Compound & Space group & Theory & Result \\
\hline
SnCrSr₂O₆ & C2/m & r²SCAN+U & electron effective mass 2.30 mₑ \\
SrPb₂Br₆·5H₂O & C2/c & r2SCAN & strontium electric field gradient (Vzz) 2.93 ×10²¹ V/m²; EFG asymmetry (Sr) 0.58; magnitude of CQ(Sr) 21.6 MHz; highest Sr NQR frequency 3.50 MHz; lead electric field gradient (Vzz) 5.73 ×10²¹ V/m²; EFG asymmetry (Pb) 0.50 \\
PdSr₂F₆ & Cmce & r2SCAN & bulk modulus K 72 GPa \\
Ga₂S₃ & Cmc2₁ & r²SCAN+rVV10 & gallium 4s occupation number per atom 0.9; mean energy of the filled gallium 4s states measured from the valence band edge -7.00 eV; gallium 4p occupation number per atom 1.7; sulfur 3p occupation number per atom 4.5; mean energy of the filled sulfur 3p states measured from the valence band edge -2.31 eV \\
Sc₅CaSe₆ & C2/m & r2SCAN & worst-axis ρ0λ 22.4 ×10⁻¹⁶ Ω m² \\
Ba2Mg6PdGa & R-3m & r2SCAN & Bader partial charge averaged over Ba sites 1.06 e; Bader partial charge averaged over Mg sites 1.02 e; Bader partial charge averaged over Pd sites -4.48 e; Bader partial charge averaged over Ga sites -3.76 e \\
PbRbFr₂F₆ & Fm3̄m & r2SCAN & abs(m_spin) on Pb (SOC) 0.17 μB \\
IrMoVSi & F4̄3m & r2SCAN & bulk modulus K 273 GPa \\
C₈H₁₇N₃O₄S₂ & P2₁ & r²SCAN+rVV10 & energy above the hull (EAH) 205 meV atom⁻¹; energy of cohesion 4.24 eV per atom; ρ_calc 1.54 g/cc \\
Nb₂Rb₄OS₁₀ & Pca2₁ & r²SCAN+rVV10 & pressure coefficient of the band gap dE_g/dP -26.3 meV/GPa; theoretical band-gap deformation potential dE_g/d ln V 0.54 eV; theoretical logarithmic volume derivative of the minimum direct bandgap 0.54 eV; bulk modulus 20.5 GPa \\
IrCoMn₂Ti₂Si₂ & P4̄m2 & r2SCAN & distance between the nearest titanium and cobalt atoms 2.47 angstrom; distance between the nearest titanium and manganese atoms 2.47 angstrom; distance between the nearest manganese and silicon atoms 2.49 angstrom; distance between the nearest iridium and silicon atoms 2.52 angstrom \\
ordered Y₅Ge₁.₅Si₁.₅ & P6̄2m & r2SCAN & bare conduction-electron plasma energy Ep 1.67 eV; lowest plasmon frequency 14.32 eV; opaque-surface solar absorptance α_sol 53 %; daylight transmission at 10 nm thickness 29 %; hyperbolic spectral bandwidth Δ(ħω) 0.00 eV; interband ε2 averaged over 800–2500 nm 17 \\
InMg₂Ca₆ & P3̄m1 & r2SCAN & distance between the nearest calcium and indium atoms 3.24 angstrom; distance between the nearest calcium and magnesium atoms 3.37 angstrom \\
Mg2Cu6Al5 & Pm-3 & r2SCAN & ε2^inter(3 eV) 16; ε2^inter(5 eV) 5.4 \\
ScLa₅Se₆ & C2/m & r²SCAN+rVV10 & La 5d projected DOS at the Fermi level (states/eV per La atom) 0.87; La 4f projected DOS at the Fermi level (states/eV per La atom) 0.22; Sc 3d projected DOS at the Fermi level (states/eV per Sc atom) 1.28; Se 4p projected DOS at the Fermi level (states/eV per Se atom) 0.070 \\
C₁₂H₁₀Cl₂N₂O₄Pd & P1̄ & r²SCAN+rVV10 & magnitude of CQ(Cl) 36.0 MHz; highest Cl NQR frequency 18.0 MHz \\
C14H17ClN2O3 & P-1 & r²SCAN+rVV10 & electron density-of-states effective mass 5.2 mₑ; NC (300 K) 3e+20 cm^-3; energy difference between the first and second conduction bands 0.12 eV; hole effective mass 8.2 mₑ; hole DOS effective mass 9.6 mₑ; Nv at 300 K 7.5e+20 cm^-3 \\
Au₄HfMg & C2/m & r2SCAN & Bader partial charge averaged over Mg sites 1.65 e; Bader partial charge averaged over Hf sites 1.92 e; Bader partial charge averaged over Au sites -0.89 e \\
Al₄Ga₃AuBa₂ & P4̄m2 & r2SCAN & barium electric field gradient (Vzz) -3.47 ×10²¹ V/m²; EFG asymmetry (Ba) 0.57; magnitude of CQ(Ba) 19.8 MHz; highest Ba NQR frequency 10.4 MHz \\
NaTl-type ZnLi & - & r2SCAN & Bader partial charge averaged over Li sites 0.84 e; Bader partial charge averaged over Zn sites -0.84 e \\
Cu₆Zr₂Mg & P6/mmm & r2SCAN & wavelength of the dip in reflectivity 520 nm; R_min at the reflectivity dip 50 % \\
Mo₅V₅Nb₂ & C2/m & r2SCAN & niobium 4d occupation number per atom 4.3; Nb 4d-band center vs. EF (occupied states) -2.12 eV; vanadium 3d occupation number per atom 3.8; V 3d-band center vs. EF (occupied states) -1.50 eV; molybdenum 4d occupation number per atom 5.3; Mo 4d-band center vs. EF (occupied states) -2.20 eV \\
CuNa₃Cl₆ & R3̄m & r²SCAN+rVV10 & energy above the hull (EAH) 82 meV atom⁻¹; energy of cohesion 3.01 eV per atom; ρ_calc 2.32 g/cc \\
Zr3NiGa3 & C2/m & r2SCAN & small-sphere absorption in water over the 400–700 nm range 16 μm²/μm³; small-sphere absorption in water over the 700–1350 nm range 6.6 μm²/μm³ \\
TaAuS₂ & P6₃/mmc & r2SCAN & onset of interband transitions 0.73 eV; opaque-surface solar absorptance α_sol 60 %; daylight transmission at 10 nm thickness 31 %; hyperbolic spectral bandwidth Δ(ħω) 0.00 eV; interband ε2 averaged over 800–2500 nm 6.0 \\
Sn₄Pt₂Ir & R3̄m & r2SCAN & distance between the nearest platinum and tin atoms 2.65 angstrom; distance between the nearest iridium and tin atoms 2.74 angstrom \\
La5Ru2Ag & I4/mcm & r2SCAN & volume per atom 28.2 Å³/atom \\
AlPt₂O₆ & Pnnm & r2SCAN & ΔEf -1.28 eV per atom \\
C₁₂H₈Br₂N₄Ni & P1̄ & r²SCAN+rVV10 & distance between the nearest carbon and hydrogen atoms 1.08 angstrom; distance between the nearest carbon and nitrogen atoms 1.16 angstrom; first-neighbor distance r(C–C) 1.38 angstrom; distance between the nearest nickel and nitrogen atoms 2.06 angstrom; distance between the nearest nickel and bromine atoms 2.56 angstrom \\
BaAu2InGe & P4/nmm & r2SCAN & wavelength of the dip in reflectivity 720 nm; R_min at the reflectivity dip 55 % \\
Al₄Ga₃ZnLa₂ & P4̄m2 & r2SCAN & hyperbolic spectral bandwidth Δ(ħω) 0.00 eV; interband ε2 averaged over 800–2500 nm 41 \\
In₅Au₄Sr & C2/m & r2SCAN & 450 nm reflectance 64 %; 550 nm reflectance 69 %; 633 nm reflectance 67 %; 650 nm reflectance 67 % \\